DFT results

r²SCAN predicts that Co₃Al₂B₂(101) surface (P2/m) has a WF of 4.78 eV.
GGA-PBEsol gives HgBi₂(101̄3) surface (P3̄m1) a WF of 4.09 eV.
r²SCAN+rVV10 predicts that FeCo₃Al₂(103) surface (P4/mmm) has a WF of 4.96 eV.
r²SCAN predicts that Y₅In₂O₂(001) surface (Imma) has a WF of 3.17 eV.
r²SCAN predicts that ScBC(101̄2) surface (P6₃/mmc) has a WF of 3.60 eV.
r²SCAN gives Cu₈Ga(301) surface (I4/mmm) a WF of 4.87 eV.
r²SCAN gives NaNi₄H₈(001) surface (C2/m) (no spin) a WF of 1.52 eV.
r²SCAN gives CuAu-I-type MnPt(112) surface a WF of 4.41 eV.
GGA-PBEsol gives Y₃RuGe₂(102) surface (Pnma) a WF of 3.18 eV.
r²SCAN predicts that Zr₄In₅(100) surface (I4/mmm) has a WF of 3.67 eV.
r²SCAN predicts that ThTl₃(211) surface (Pm3̄m) has a WF of 3.58 eV.
r²SCAN predicts that LuTiB₄(101̄3) surface (P6/mmm) has a WF of 3.34 eV.
r²SCAN predicts that BaPd₄Bi₂(310) surface (I4/mcm) has a WF of 3.70 eV.
r²SCAN predicts that GdFe₂Ge₂(001) surface (I4/mmm) has a WF of 2.87 eV.
r²SCAN+rVV10 gives Zr₂Zn(107) surface (I4/mmm) a WF of 3.81 eV.
r²SCAN+rVV10 predicts that the (01-15) surface of BaTh3As4 (R-3m) has a WF of 2.70 eV.
DFT-LDA predicts that Y₄Mg₃Ir₂(001) surface (P2/m) has a WF of 3.40 eV.
r²SCAN predicts that NbSi(010) surface (Cmcm) has a WF of 4.56 eV.
r²SCAN gives LaNi₅In(101̄0) surface (P6₃/mmc) a WF of 4.16 eV.
r²SCAN gives the (023) surface of Hf3Si (Cmcm) a WF of 3.98 eV.
r²SCAN+rVV10 predicts that TiFePd₆(112) surface (P4/mmm) has a WF of 4.93 eV.
r²SCAN+rVV10 predicts that Sr₂Ga(112) surface (Pnma) has a WF of 2.91 eV.
GGA-PBEsol gives Zr₃HgO(111) surface (Pm3̄m) a WF of 4.22 eV.
r²SCAN+D4 predicts that YSe₅(010) surface (Cmcm) has a WF of 6.04 eV.
GGA-PBEsol predicts that the (001) surface of LaNiSi2 (Cmcm) (no spin) has a WF of 3.81 eV.
r²SCAN predicts that Nb₂Fe₃Co(101̄2) surface (P6₃/mmc) has a WF of 3.97 eV.
r²SCAN gives the (101) surface of Nb8Fe (Fmmm) (no spin) a WF of 3.88 eV.
r²SCAN gives Zr₂RuGa₃(112̄0) surface (P6₃/mmc) a WF of 4.07 eV.
r²SCAN predicts that CuAl2-type Mn₂B(112) surface has a WF of 4.04 eV.
r²SCAN predicts that Ta₂Ru(001) surface (I4/mmm) has a WF of 3.60 eV.
r²SCAN predicts that the (11-22) surface of Ta3N (P6322) has a WF of 3.90 eV.
r²SCAN predicts that Li₄BaPd₂(211) surface (P4₂/mnm) has a WF of 2.84 eV.